{"compound": "a Si dangling bond (backed by two N and one O) near the interface of Si4O5N2 on Si(001)", "system": "4.1 Å into the amorphous Si4O5N2 from interface 1, total charge 0, reaction: Si-H + HF → Si-F + H2", "method": "RPBE", "remark": "one path at one site in one model; an end point may not be fully relaxed; the products have a lower arrangement; not checked against measurements", "energy of the final state relative to the neutral passivated site alone and HF in the gas [eV]": -0.49}
{"compound": "Pt(MeCp)Me3 adsorbed on hydroxylated monoclinic ZrO2(-111), with 4.5 bridging OH per nm²", "system": "coverage 0.75 per nm², intact", "method": "RPBE-D3//r²SCAN+rVV10", "remark": "not checked against measurements", "adsorption energy (negative if bound) [eV]": -0.85}
{"compound": "[MoF₃(OH)₂(H₂O)]⁻ anion in water", "system": "triplet state, octahedral geometry", "method": "ωB97M-V/SMD//B3LYP-D4 with 12 explicit outer waters", "total intrinsic atomic orbital charge on the outer waters [e]": -0.07}
{"compound": "SiHF₃(ads) → SiF₃(ads) + H(ads) on the Mo(321) surface", "method": "rev-vdW-DF2", "remark": "not checked against measurements", "reaction energy (each species adsorbed separately) [eV]": -1.81}
{"compound": "amorphous indium gallium zinc oxide with an atomic ratio of In:Ga:Zn = 5:1:3", "system": "O atom (bonded to 2 In, 1 Ga and 1 Zn at 1.95 to 2.32 Å), defect-free, melt-quenched sample 1", "method": "HSE06 on r²SCAN geometries", "remark": "such values missed their lab check; a learned potential made the glass", "quadrupole coupling C_Q of ¹⁷O [MHz]": 1.36}
{"compound": "single Rh adatom at an A step (with a square microfacet) of Cu(111)", "method": "transition-state theory on RPBE with r²SCAN+rVV10's prefactor", "remark": "the same calculation in r2SCAN+rVV10 missed its lab check on barriers; the adatom is metastable, as it's lower once it enters or rearranges the surface; only a scale, as the barrier is under 3 kT", "rate per path of hopping on the terrace (100 °C) [s⁻¹]": 1.3e+11, "rate per path of hopping on the terrace (250 °C) [s⁻¹]": 2.8e+11, "rate per path of hopping on the terrace (400 °C) [s⁻¹]": 4.5e+11}
{"compound": "Al", "space_group": "Fm-3m", "system": "Pd on Al's site", "method": "LAK + defect scattering theory", "residual resistivity in the dilute limit [μΩ cm per at.%]": 2.47}
{"compound": "wurtzite Al₀.₆₇Sc₀.₃₃N doped with Ge (18.8% of cation sites), charge-compensated by cation vacancies (6.25% of cation sites)", "system": "zero stress, one Al₂₀Sc₁₆Ge₉N₄₈ special quasirandom structure (SQS), single-domain", "method": "DFT (LDA)", "remark": "the same calculation in r2SCAN+rVV10 missed its lab check", "piezoelectric constant d33 [pm/V]": 25.3, "piezoelectric constant d31 [pm/V]": -8.8, "piezoelectric constant d15 [pm/V]": -2.7, "piezoelectric constant d33,f of a clamped film (along c) [pm/V]": 14.30}
{"compound": "RuF₃(OH)₂(H₂O)²⁻ ion in water solution", "system": "spin-1/2 octahedral complex", "method": "ωB97M-V/SMD//B3LYP-D4 with no outer waters", "HOMO energy [eV]": -7.674, "LUMO energy (may be a diffuse state) [eV]": 0.950, "continuum solvation energy [kJ/mol]": -976.3, "dipole moment (about the center of mass) [D]": 7.32}
{"compound": "(dimethylamino)trimethylsilane adsorbed on clean Ni(111)", "system": "molecularly adsorbed at 1.20 per nm²", "method": "r²SCAN+rVV10", "deformation energy of the surface [eV]": 0.22, "deformation energy of the adsorbate [eV]": 0.25, "interaction energy of the deformed adsorbate and surface [eV]": -1.63, "nonlocal dispersion term of the adsorption energy [eV]": -0.68}
{"compound": "Mo_3/RuAl(110) (clean surface)", "system": "lowest-energy geometry found, no chemical reaction with the support", "method": "DFT-PBEsol", "remark": "the same calculation in r2SCAN+rVV10 missed its lab check", "binding energy per atom against isolated adatoms (positive if bound) [eV]": 0.19, "energy to detach one atom as an isolated adatom [eV]": 0.62, "energy per atom relative to the bulk metal [eV]": 1.24, "binding energy per atom against free atoms (positive if bound) [eV]": 5.88}
{"compound": "the aqueous conversion of [ZrCl3(OH)2(H2O)]⁻ (octahedral, singlet) to [ZrCl3(OH)2(H2O)2]⁻ (pentagonal bipyramidal, singlet)", "system": "balanced by liquid water", "method": "ωB97M-V/SMD//B3LYP-D4 with no outer waters", "remark": "not checked against measurements", "standard Gibbs energy change at 25 °C [kJ/mol]": 38.2}
{"compound": "adsorbate-free Ti(0001)", "system": "reaction MoO2Cl2 → MoO2Cl* + Cl* (dissociative adsorption), A = 1.19 nm² per surface cell", "method": "r²SCAN+rVV10", "remark": "other bonds change too; r2SCAN+rVV10's magnetism here may be an artefact", "zero-point correction to the reaction energy (from the separated reactants to the product) [eV]": 0.01}
{"compound": "BaPd₂Sb₂ (barium palladium antimonide)", "space_group": "I4/mmm", "system": "r²SCAN geometry", "method": "DFT-r2SCAN", "remark": "without dispersion, so weakly bound layers or chains may lie too far apart", "product ρλ of resistivity and mean free path (constant mean free path, along a) [×10⁻¹⁶ Ω m²]": 18.0, "product ρλ of resistivity and mean free path (constant mean free path, along c) [×10⁻¹⁶ Ω m²]": 13.1, "product ρλ of resistivity and mean free path (constant mean free path, from the conductivity's mean over directions) [×10⁻¹⁶ Ω m²]": 16.0}
{"compound": "amorphous indium gallium zinc oxide with an atomic ratio of In:Ga:Zn = 2:1:3", "system": "H atom (of a hydroxyl; nearest O at 0.984 and 1.78 Å; its O has Ga at 1.90 Å (which has 4 O), In at 2.61 Å (6 O)) at interstitial H (charge +1; as a hydroxyl; nearest metals Ga at 2.4 Å, In at 2.6 Å, In at 2.7 Å, In at 2.8 Å and In at 3.1 Å)", "method": "HSE06 on r²SCAN geometries", "remark": "such values missed their lab check, which had only other elements; a learned potential made the glass", "quadrupole coupling C_Q of ²H [MHz]": 0.232, "field-gradient asymmetry η": 0.08}
{"compound": "adsorbate-free Rh(111)", "system": "C atom (bonded to O and Co; one of 2 alike) of intact adsorbed dicobalt hexacarbonyl tert-butylacetylene, adsorption density 1.01 nm⁻²", "method": "r²SCAN ΔSCF on r²SCAN+rVV10 geometries", "remark": "its lab check passed, but had no case like this; at best metastable, as a reacted form is lower", "core-level C 1s binding energy (from the Fermi level, calibrated to one measured line) [eV]": 286.29}